First-principles data

Crystal  Case  Theory  Mean Born effective charge of Zr [e]  Mean Born effective charge of O [e]
polar orthorhombic ZrO₂ (space group Pca2₁)  (011) film, +1% epitaxial strain  r2SCAN+rVV10  5.37  -2.69